First-principles data

Nb₃Ni₅Sb₅ [C2], Nbᵢ⁰, simulation box of 26 atoms / hybrid DFT (HSE06) / theoretical max. energy gap near EF 0.416 eV / theoretical HOMO-LUMO energy gap ΔEHL 0.000 eV
Ba2LaTaO6 [C2/m], S substituting for O (4-fold site), 4.17% S / hybrid DFT (HSE06) / theoretical max. energy gap near EF 4.421 eV / theoretical HOMO-LUMO energy gap ΔEHL 4.421 eV